The (010) surface of Si (space group P21/m) (7.7 Å film, hydrogen-capped) was studied in HLE16, where its EA equals 3.94 eV.

Within DFT-r2SCAN, Fe2SiGe (space group P4/mmm) is found to have an average volume per atom of 10.9 Å³ per atom.

Ga at the In position in AgCd2InSe4 (space group No. 121) (1 in 4) was studied in revPBE0, where its calculated maximum bandgap in the neighbourhood of the Fermi energy equals 1.922 eV and its calculated E_gap (HOMO-LUMO) equals 1.922 eV.

Within r²SCAN+SOC, Hf substituting for Ti in Ti2ZnN (space group P63/mmc) (1 in 16) is found to have a mean density of states in a window of roughly ±0.4 eV centred on EF of 0.483 states/eV per atom.

Within DFT-PBEsol, Y2SbTe (space group No. 166) is found to have an average volume per atom of 28.5 Å³ per atom.

Within DFT-r2SCAN, Al at the Mn position in HMnNiO3 (space group No. 36) (1 in 4) is found to have a total spin magnetic moment of the cell of 4 Bohr magnetons and a maximum spin magnetic moment on a single atom of 3.376 Bohr magnetons.

Within DFT-PBEsol, Zn at the In position in AgInSe2 (space group No. 166) (25% Zn) is found to have a mean density of states in a window of roughly ±0.4 eV centred on EF of 0.373 states/eV per atom.

Within SevenNet-0 (machine-learned potential), the (001) surface of Pt5Ni7 (space group No. 12) (11.0 Å film) is found to have a specific surface energy of 2.15 J m⁻².

Within DFT-r2SCAN, Ca5MnP4 (space group No. 8) (remark: not the ground state) is found to have a maximum spin magnetic moment on a single atom of 4.235 Bohr magnetons.

Within DFT-PBEsol, a (11-20) slab of PtAu3 (about 7 Å thick ({110} on the underlying cubic axes)) is found to have a work function of 5.11 eV.

Within DFT-PBEsol, the (10-11) surface of TiNi6Ge6 (space group No. 191) (11.3 Å film) is found to have a mean density of states in a window of roughly ±0.2 eV centred on EF of 0.798 states/eV per atom and a maximum spin magnetic moment on a single atom of 0.000 Bohr magnetons.

Within DFT-HSE06, Ge at the Te position in NiAs-type MgTe (space group No. 194) (2.78% Ge) is found to have a total spin magnetic moment of the cell of 2 Bohr magnetons and a maximum spin magnetic moment on a single atom of 0.512 Bohr magnetons.